Task: estimate the Stillinger-Weber (force field) result for HgZn2S2Se(100) surface [#44] (7.9 Å film).
Answer: surface energy 0.89 J m-2